Computed values

| Compound | Symmetry | Theory | Cell volume per atom [Å³ per atom] |
|---|---|---|---|
| Ni4Al3 | I4/mmm | r²SCAN | 11.9 |